DFT results

| crystal | symmetry | case | theory | remark | result | observed |
|---|---|---|---|---|---|---|
| Ni₂RhAl intermetallic | P4/mmm | - | PET-OMat-S (machine-learned potential) | - | ΔHf -0.46 eV atom⁻¹ | - |
| Ca2AuSb | P4/mmm | - | AM05 | without LO-TO splitting | highest optical phonon frequency at Γ 215 cm-1 | - |
| Al₃P₂Sb | P3m1 | [11-20] axis strained by -2.4%, remaining dimensions unchanged | r²SCAN0 | - | calculated minimum direct energy gap 2.344 eV | - |
| iron copper phosphide (FeCuP) | P4/nmm | - | DFT-r2SCAN | - | calculated bandgap 0.00 eV | - |
| ordered MgS₀.₂Se₀.₈ | Immm | - | PET-OMAD-S (machine-learned potential) | without LO-TO splitting | highest optical phonon frequency at Γ 302 cm-1 | - |
| zirconium indium nitride (Zr₃InN) | Pmmm | - | mBEEF | - | density of states within about 0.2 eV of the Fermi energy 0.632 states/eV per atom | - |
| hafnium tin oxide (Hf₃SnO₈) | I-42m | under biaxial strain of +1.2% in the (001) plane | DFT-HSE06 | - | calculated bandgap 5.37 eV | - |
| AuGeP | P3m1 | - | DFT-HSE06 | - | density of states within about 0.2 eV of the Fermi energy 0.290 states/eV per atom; mean magnitude of the group velocity on the Fermi surface 11.48 10⁵ m/s; shear modulus (VRH average) 23.62 GPa; modulus of elasticity (Hill average) 65.79 GPa; second-order elastic constant C11 145.9 GPa; second-order elastic constant C12 75.88 GPa | - |
| SrCuZnGa₂ intermetallic | I-4m2 | - | DFT-PBEsol | - | volume per atom 19.0 Å³ per atom | - |
| ordered CaMgAu₂Al₀.₅Ga₀.₅ | C222 | under biaxial strain of -4.5% in the (010) plane | PET-OMat-S (machine-learned potential) | - | volume per atom 20.9 Å³ per atom | - |
| delafossite AgInO₂ | R-3m | +1.2% [1-100] uniaxial strain | DFT (LDA) | - | wavenumber of the lowest-lying optical phonon at the Brillouin zone centre (negative if imaginary) 78.27 cm-1 | - |
| Co₂Ir intermetallic | P-6m2 | same cell size and shape as Ru₂Ir | DFT-r2SCAN | without LO-TO splitting | highest optical phonon frequency at Γ 213 cm-1 | - |
| Y₃LuAl₄ intermetallic | Im-3m | - | r²SCAN+SOC | - | volume per atom 22.9 Å³ per atom | - |
| c-BP | - | -2.4% [001] uniaxial strain | SCAN0 | - | calculated bandgap 2.34 eV | unstrained BP (F-43m): band gap = 2.1 eV (indirect) |
| potassium platinum fluoride (K₂PtF₄) | P4/mmm | - | DFT-PBEsol | - | B0 23 GPa | - |
| Au₃Zn intermetallic | P4/mmm | - | PET-OMAD-S (machine-learned potential) | - | B0 150 GPa | - |